First-principles data

When interstitial Ta in V2N (space group P-31m) is calculated with RPBE on r2SCAN geometries (remark: not checked against measurements; it pushes an atom of V off its site), the dissolution energy of Ta, referenced to bulk Ta is 5.54 eV.
When the bound He–vacancy pair, with the vacancy on the Ti site, in titanium monosilicide (TiSi) (space group Pnma) (He adjacent to 7 Si and 6 Ti, E_f(vacancy) included, reference states: He gas for the solute, pure Ti for the removed atom) is calculated with PBEsol on rescaled r2SCAN geometries (remark: not checked against measurements), the solution energy E_sol excluding zero-point energy is 4.42 eV and the ΔE_sol (with r2SCAN ZPE correction) is 4.51 eV.
We ran RPBE on r2SCAN geometries on Ga on N's site in Ti2CN (space group I41/amd) (an ordered alloy) (remark: not checked against measurements) and found that its defect formation energy of dissolved Ga, chemical potentials set by bulk Ga and N₂ is 5.95 eV.
We ran PBEsol on r2SCAN geometries on a single Ni interstitial in amorphous SiOₓ, x = 1.5 (q = 0, average of the lowest-energy sites of the cells) (remark: not checked against measurements; the glass is a bond-switching model) and found that its E_sol (ref. bulk Ni) is 1.36 eV and its insertion energy relative to an isolated Ni atom is -4.10 eV.
When an additional silver atom in the amorphous Si₃N₄ matrix (charge state q = +1, electron chemical potential at midgap, average over the cells' most stable sites) is calculated with r²SCAN (remark: not checked against measurements; a learned potential made the glass; the guest binds to a flaw of the glass in some cells), the E_sol (ref. bulk Ag) is 1.59 eV and the insertion energy relative to an isolated Ag atom is -1.28 eV.
We ran RPBE on r2SCAN geometries on Zn on Nb's site in Nb4N3 (space group I4/mmm) (the lowest of the inequivalent sites, rich limits set by the pure elements or spontaneous vacancies, ignoring other compounds) (remark: not checked against measurements) and found that its solution energy of Zn under Nb-rich conditions, relative to bulk Zn is 2.04 eV and its solution energy of Zn under N-rich conditions, relative to bulk Zn is 0.67 eV.
We ran r2SCAN+rVV10 on rescaled r2SCAN geometries on the bound P–vacancy pair, with the vacancy on the Al site, in Ti₂AlC (space group P6₃/mmc) (P coordinated by 6 Ti and 6 Al, vacancy formation energy included, P referenced to P2 gas and removed Al to elemental Al) (remark: not checked against measurements) and found that its solution energy E_sol excluding zero-point energy is -1.93 eV and its ΔE_sol (with r2SCAN ZPE correction) is -1.93 eV.
We ran PBEsol on r2SCAN geometries on a tantalum substitutional on nickel (Ta_Ni) in trinickel silicide (Ni₃Si) (space group Pm3̄m) (remark: not checked against measurements) and found that its solution energy of Ta relative to bulk Ta and bulk Ni is 1.11 eV.
We ran optB86b-vdW on r2SCAN geometries on a tin substitutional on titanium (Sn_Ti) in titanium carbide (TiC) (space group Fm3̄m) (remark: not checked against measurements) and found that its solution energy of Sn relative to bulk Sn and bulk Ti is 6.62 eV.
When an extra Ge atom in amorphous Hf41Si11N48 (relaxed from the largest voids, mean over sites) is calculated with PBEsol on r2SCAN geometries (remark: not checked against measurements; a learned potential made the glass), the E_sol (ref. bulk Ge) is 0.70 eV.
We ran r2SCAN+rVV10 on r2SCAN geometries on Ca interstitial in amorphous SiOCN with an H content of 11% (q = 0, average of the lowest-energy sites of the cells) (remark: not checked against measurements; the glass is a bond-switching model) and found that its E_sol (ref. bulk Ca) is -1.87 eV and its insertion energy relative to an isolated Ca atom is -4.11 eV.
We ran HSE06 on r2SCAN geometries on Ge interstitial in amorphous SiOCN with an H content of 11% (charge state q = +2, electron chemical potential at midgap, average over the cells' most stable sites) (remark: not checked against measurements; the glass is a bond-switching model) and found that its insertion energy relative to an isolated Ge atom is -0.23 eV.
We ran PBEsol on rescaled r2SCAN geometries on interstitial Cl in ZrSi2 (space group Cmcm) (most stable site, Cl taken from Cl2 gas) (remark: not checked against measurements) and found that its solution energy E_sol excluding zero-point energy is 3.86 eV and its ΔE_sol (with r2SCAN ZPE correction) is 3.88 eV.
When the bound F–vacancy pair, with the vacancy on the Nb site, in niobium diboride (NbB₂) (space group P6/mmm) (F in 1-fold B coordination, displaced host B, vacancy-formation cost included, F sourced from HF → H₂ release, removed Nb to elemental Nb) is calculated with RPBE on rescaled r2SCAN geometries (remark: not checked against measurements; the real crystal is probably full of vacancies, unlike this ideal one), the solution energy E_sol excluding zero-point energy is 4.47 eV and the ΔE_sol (with r2SCAN ZPE correction) is 4.46 eV.
When Sb on Si's site in NiSi (space group Pnma) (rich limits set by the pure elements or spontaneous vacancies, ignoring other compounds) is calculated with PBEsol on r2SCAN geometries (remark: not checked against measurements), the solution energy of Sb under Ni-rich conditions, relative to bulk Sb is 0.52 eV and the solution energy of Sb under Si-rich conditions, relative to bulk Sb is 1.70 eV.
When interstitial sodium (Naᵢ) in molybdenum phosphide (MoP) (space group P6̄m2) is calculated with RPBE on r2SCAN geometries (remark: not checked against measurements), the dissolution energy of Na, referenced to bulk Na is 7.63 eV.
We ran PBEsol on r2SCAN geometries on a rhenium substitutional on silicon (Re_Si) in ruthenium monosilicide (RuSi) (space group Pm3̄m) (Δμi ≤ 0 and vacancy E_f ≥ 0 as the only bounds on the rich limits, no limits from other compounds) (remark: not checked against measurements; may not be converged with the cell's size) and found that its solution energy of Re under Ru-rich conditions, relative to bulk Re is 2.91 eV and its solution energy of Re under Si-rich conditions, relative to bulk Re is 3.83 eV.
We ran r2SCAN+rVV10 on one Cl2 molecule in amorphous GeS2 (at one cell's lowest site, centred 2.84 Å from the nearest atom of the undisturbed glass, closest contact Cl to S 2.61 Å) (remark: not checked against measurements; a learned potential made the glass; for the intact gas, which may also react with the glass) and found that its solution energy (relative to the free gas, negative if bound) is -0.47 eV and its zero-point energy (ZPE) contribution to the energy of solution is 0.02 eV.
We ran RPBE on r2SCAN geometries on a scandium substitutional on zirconium (Sc_Zr) in zirconium nitride (ZrN) (space group Fm3̄m) (remark: not checked against measurements) and found that its solution energy of Sc relative to bulk Sc and bulk Zr is -0.54 eV.
When interstitial Ta in Nb2N (space group P-31m) is calculated with PBEsol on r2SCAN geometries (remark: not checked against measurements; a lower, disordered structure isn't counted; it pushes an atom of Nb off its site), the dissolution energy of Ta, referenced to bulk Ta is 7.83 eV.
When an additional iridium atom in the amorphous HfAl₂O₅ matrix (charge state q = -1, electron chemical potential at midgap, average over the cells' most stable sites) is calculated with r2SCAN+rVV10 on r2SCAN geometries (remark: not checked against measurements; a learned potential made the glass; the glass settled further in some cells), the E_sol (ref. bulk Ir) is 3.98 eV and the insertion energy relative to an isolated Ir atom is -3.60 eV.
We ran r²SCAN on Ta_i in a-SiCN:H ([H] = 39 at.%) (charge state q = +2, electron chemical potential at midgap, average over the cells' most stable sites) (remark: not checked against measurements; the glass is a bond-switching model; the glass settled further in some cells) and found that its E_sol (ref. bulk Ta) is 4.07 eV and its insertion energy relative to an isolated Ta atom is -3.85 eV.
When interstitial Rh in TaSi2 (space group P6222) is calculated with PBEsol on r2SCAN geometries (remark: not checked against measurements), the dissolution energy of Rh, referenced to bulk Rh is 2.29 eV.
When a nickel substitutional on carbon (Ni_C) in hafnium carbide (HfC) (space group Fm3̄m) is calculated with optB86b-vdW on r2SCAN geometries (remark: not checked against measurements), the Ni impurity formation energy, referenced to bulk Ni and diamond is 3.31 eV.